trigonal In2AlN3 (indium aluminum nitride) in #164
functional: PET-OMat-S (machine-learned potential)
ΔEf: -0.12 eV/atom

orthorhombic Pb3ZrNb2O9 (lead zirconium niobium oxide) in #65, +2.4% biaxial strain in the (001) plane
functional: AM05
DOS within ~0.4 eV of EF: 0.326 states/eV per atom

tetragonal BaO (barium oxide) in #129
functional: HSE
calculated E_gap: 4.85 eV
observed: BaO (Fm-3m): band gap = 3.9 eV

Sn2ZnO3 in C2/m, +3% biaxial strain in the (001) plane
functional: r²SCAN
cell volume per atom: 17.2 Å³/atom

tetragonal intermetallic Fe3Cu5 in #99
functional: MACE-MPA-0 (machine-learned potential)
remark: without LO-TO splitting
top zone-centre optical mode: 216 cm-1

monoclinic LuYTa2O8 (lutetium yttrium tantalum oxide) in #5
functional: GGA-PBEsol
volumetric mass density: 8.773 g/cc
nearest-neighbor distance averaged over all atoms: 1.958 Å
a: 6.908 Å
unit-cell edge length b: 10.84 Å
unit cell dimension c: 5.025 Å
β (conventional cell): 130.7 deg

MnTe in Cmc21
functional: vdW-DF2
net spin moment: 0.00 μB/atom

RuCo2Ni2Si10 in R3m, at 1.5 GPa
functional: GGA-PBEsol
(V − V0)/V0: -0.809 %

monoclinic GeSi2N4 in #6, +3% uniaxial strain along [100]
functional: GGA-PBEsol
electron effective mass m*: 0.41 m₀

trigonal PtTe2 (platinum telluride) in #164
functional: revPBE
DOS within ~0.2 eV of EF: 0.414 states/eV per atom
average electron speed at the Fermi level: 5.005 10⁵ m/s

trigonal Ca2Bi2Se5 (calcium bismuth selenide) in #164, on the lattice of Pb2Bi2Se5
functional: r2SCAN+rVV10
calculated E_gap: 1.18 eV

Si3Ge5 in Pmm2
functional: GGA-PBEsol
ΔEf: 0.01 eV/atom

monoclinic SrGe2SiS5 in #8
functional: GGA-PBE
calculated Eg (direct): 1.155 eV

Ag2S in Cmcm, -1% biaxial strain in the (001) plane
functional: r²SCAN
calculated E_gap: 1.64 eV
observed: unstrained Ag2S (α): band gap = 0.9 eV (bulk, approximate)

trigonal ordered In1.5Ga1.5N2As in #156, +0.75% uniaxial strain along [0001]
functional: GGA-PBE
DOS within ~0.4 eV of EF: 0.168 states/eV per atom

tetragonal Zr2CN in #123
functional: GGA-PBEsol
DOS within ~0.4 eV of EF: 0.257 states/eV per atom
configurational energy (Pmmn ordering taken as zero): -1.213 meV per atom